Computed values

1. gas-phase reaction TaCl4(dmp) → TaCl4 + dmp, dmp: 3-dimethylaminopropyl: a collision-limit estimate on PBE0-D3(BJ) (remark: not checked against measurements) log10 of an upper bound on the high-pressure rate constant in s⁻¹ at 200 °C -10.4, log10 of an upper bound on the high-pressure rate constant in s⁻¹ at 300 °C -4.8, log10 of an upper bound on the high-pressure rate constant in s⁻¹ at 400 °C -0.9
2. Ge–Si oxidation by H$_{2}$O$_{2}$(aq) in SiGe modeled as the Ge(SiH$_{3}$)$_{2}$(OH)-SiH$_{3}$ cluster, 3 further explicit waters, etchant at 1 mol/L, multistep oxidation: ωB97M-V/SMD//B3LYP-D4 (remark: this method missed its lab check; the change with temperature is unreliable; ωB97M-V's barriers for Ge and SiGe are far above those from measured etch rates) activation free energy at 80 °C (largest rise from the reactants or any earlier minimum) 114.8 kJ mol⁻¹, log₁₀(k$_{TST}$/s⁻¹) per bond (80 °C, [etchant] = 1 M) -4.1
3. gaseous MoCl2(OEt)⁻, quintet, anion of: dichloro(ethoxo)molybdenum: ωB97X-D3(BJ) ZPE 1.950 eV
4. aqueous cleavage of the Hf-O bond of Hf(OH)3-OY(OH)2(H2O) (a cluster model of doped or mixed HfO2) by HF with H3O⁺, 3 further explicit waters, etchant at 1 mol/L, its parts already together, a path on which the metal first binds the new group: r2SCAN-D4/SMD//B3LYP-D4 (remark: this method missed its lab check; the metal has fewer neighbors than in many solids, so may react far more easily than its film; the metal may hold too few waters; ωB97M-V's barriers on metals are below measured ones; forms with a further bridge, which can be much lower, were left out) activation free energy at 25 °C (largest rise from the reactants or any earlier minimum) 38.8 kJ mol⁻¹, decadic logarithm of the Eyring–Polanyi rate per bond in s⁻¹ at 25 °C with the pre-formed etchant complex at 1 mol dm⁻³ 6.0
5. Cl at an interstitial site in a-Ga$_{2}$O$_{3}$, mean over sites, Fermi level at the conduction band minimum, against ½Cl2: r²SCAN (remark: a learned potential made the glass; not checked against measurements) E$_{f}$ (q = -1) -1.20 eV
6. Mo solute at the (20$\bar{2}$1)[1$\bar{2}$10] STGB in hcp Ru, substituting for Ru, 1.39 solute atoms per nm²: PBEsol + Landauer transport (remark: the same calculation in r2SCAN missed its lab check on pure metals' clean boundaries; may not be converged) increase in resistance-area product over the clean boundary 0.053 fΩ m², resistance–area product (RA) 0.525 fΩ m², mean probability of electron backscattering at the interface 44.0 %, Landauer conductance per unit cross-sectional area 0.8370 ×10¹⁵ S/m²
7. Zn(C$_{2}$H$_{5}$)$_{2}$ on the (110) surface of molybdenum precovered with 8.0 chlorine atoms per nm², 1.12 nm² cell: r2SCAN+rVV10//rev-vdW-DF2 (remark: the same calculation in rev-vdW-DF2 missed its lab check on clean surfaces; the layer rearranges into a higher form than its reference, and a lower one may exist; an adsorbed state may be short-lived; it may split as it lands) ΔΔE_ads vs. clean surface (positive = weaker binding) 1.10 eV
8. Si(100)-(2×1), with one F on each dimer atom, etch step (*Si)2(*SiF)Si• + HCl(g) → (*Si)2(*SiF)SiCl + H(g) (the dangling bond taking Cl from HCl), 1.18 nm² cell: transition-state theory on HSE06-D3(BJ)//r2SCAN+rVV10 (remark: this method missed its lab check on barriers; semilocal DFT tends to lower or remove radicals' barriers) log10(r/s⁻¹) for barrier crossing per vacant site from the gas at 1 Torr and 25 °C -6.4, log10(r/s⁻¹) for barrier crossing per vacant site from the gas at 1 Torr and 250 °C -1.9, log10(r/s⁻¹) for barrier crossing per vacant site from the gas at 1 Torr and 600 °C 0.7, log₁₀ of the surface reaction rate constant k (s⁻¹) from the adsorbed state at 25 °C -1.3, log₁₀ of the surface reaction rate constant k (s⁻¹) from the adsorbed state at 250 °C 5.0, log₁₀ of the surface reaction rate constant k (s⁻¹) from the adsorbed state at 600 °C 8.5
9. Al-Ta co-doped Pbcn Hf$_{0.5}$Zr$_{0.5}$O$_{2}$ (6.25 cat.% Al, 6.25 cat.% Ta), stress-free, one quasi-random Hf14Zr14Al2Ta2O64 cell: GGA-PBEsol (remark: not checked against measurements) shortest pseudocubic lattice parameter 4.907 angstrom, intermediate pseudocubic lattice parameter 5.156 angstrom, max(a$_{pc}$, b$_{pc}$, c$_{pc}$) 5.646 angstrom
10. Al$_{7}$GaN$_{8}$ (Cm, no. 8), Cl dopant on a N site, an ordered alloy, on the 4b site with 3 Al + 1 Ga neighbours at a mean 1.90 Å: HSE distance between Cl and its nearest neighbor Al in the +2 charge state 2.27 angstrom, off-centre displacement of the Cl atom at charge +2 0.07 angstrom, distance between Cl and its nearest neighbor Al in the +1 charge state 2.26 angstrom, off-centre displacement of the Cl atom at charge +1 0.10 angstrom, distance between Cl and its nearest neighbor Al in the 0 charge state 2.25 angstrom, off-centre displacement of the Cl atom at charge 0 0.14 angstrom
11. bare Pt(111) slab, one impact of a neutral 14.3 eV Xe atom, incident at 45° from the normal, on a line that passes 0.44 Å from Pt at the top and 1.89 Å from Pt at the top, slab at 0 K: PBEsol molecular dynamics (remark: not checked against measurements; one trajectory, not a mean) depth of the lowest point of the Xe trajectory below the topmost target atom (negative above it) -1.56 angstrom, greatest recoil energy of any of the slab's atoms 6.29 eV
12. gas-phase reaction Si(NEtMe)4 + H2O → Si(NEtMe)3(OH) + HNEtMe: ωB97M(2)//PBE0-D3(BJ) (remark: not checked against measurements) ΔH(298 K) of reaction -38.3 kJ mol⁻¹
13. otherwise hydrogen-covered, 2×1-reconstructed (001) surface of silicon, reaction SnH3* + H* → SnH2* + H2(g) (elimination from an adsorbed fragment; the group's H leaves with the other site's H) at the two atoms of one dimer (Ge-SnH3 and Ge-H), 2.36 nm² cell: RPBE//r2SCAN+rVV10 (remark: not checked against measurements; the path's product lies well above the lowest) reverse barrier from the adsorbed products 0.05 eV, maximum rise in energy from any state to a later one on the full reaction and desorption profile 1.44 eV
14. aqueous oxidation of the Si-H bond of Si(SiH3)(CH3)(OH)-H (a cluster model of silicon with carbon) by HO2⁻, 3 further explicit waters, etchant at 1 mol/L, multistep oxidation: r2SCAN-D4/SMD//B3LYP-D4 (remark: this method missed its lab check) G$_{rel}$ of the reactant complex (RC) at 25 °C, with the infinitely separated reactants set to zero -10.2 kJ mol⁻¹, free energy ΔG of the reaction intermediate referenced to infinitely separated reactants (adduct, 25 °C) 15.1 kJ mol⁻¹, G$_{rel}$ of TS2 (H–O formation + Si–H scission + O–O scission + H transfer, 25 °C, zero at isolated reactants) 17.9 kJ mol⁻¹, ΔG(separated reactants → product complex) at 25 °C -442.0 kJ mol⁻¹
15. adsorbed NbF$_{3}$ on Si-terminated NbSi$_{2}$(10$\bar{1}$2): rev-vdW-DF2 (remark: this method missed its lab check; the surface itself rearranges; some starts fell apart, so it may be short-lived) E$_{ad}$ (negative = bound) -3.48 eV, E$_{f}$ [reference phases: Nb(s), HF(g), H$_{2}$(g)] -3.84 eV
16. a free-standing (112) film of 12 cation layers cut from tetragonal (P42/nmc) HfO2, indexed on a 3.6 × 3.6 × 5.2 Å cell, bare, held to its symmetry: r2SCAN+rVV10 (remark: not checked against measurements; keeps its phase only while its symmetry is held) surface stress along the 5.04 Å cell edge (tensile positive) -3.58 N/m, τ$_{⊥}$ (surface stress normal to the 5.04 Å cell edge, tension positive) 3.92 N/m, magnitude of the surface shear stress along the 5.04 Å cell edge 0.02 N/m